[HISS] RbMgBi (P4/nmm), (100) surface, 4.9 Å film: electron affinity = 1.82 eV
[r²SCAN] Cr3GaTiSe8 (R3m), neutral Se vacancy (next to 3 Cr), 26-atom cell: total spin magnetic moment of the cell = 19.9 μ_B, maximum spin magnetic moment on a single atom = 3.388 μ_B
[MS0] CsAgSiAs2 (C2/m), neutral As vacancy, 30-atom cell, from the pure elements (remark: doubtful: it includes the strain energy of another functional's geometry): ΔEf = 2.33 eV
[HSE06] MgIn2CuAl3Ge2 (Amm2): electronic density of states near the Fermi level (within about 0.4 eV) = 0.305 states/eV per atom, ΔE_mix vs. P-62m Mg3CuAl3Ge2 and P-62m In3CuAl3Ge2 = 14.02 meV/atom
[mBEEF] W4AlSe8 (F-43m), Br_Se defect (4-fold site), 1 in 16 (remark: doubtful: it includes the strain energy of another functional's geometry): substitutional energy = 0.38 eV
[PBEsol] Ag4Cu (Cmcm): enthalpy of formation = 0.06 eV atom⁻¹
[PBEsol] Y3Pt2AgIn3 (P31m), v_In× defect, 27-atom cell: electronic density of states near the Fermi level (within about 0.4 eV) = 0.536 states/eV per atom
[vdW-DF2] Pd13Te3 (Fd-3m), Cu_Pd defect (next to 1 Te), 1 in 26: electronic density of states near the Fermi level (within about 0.4 eV) = 0.592 states/eV per atom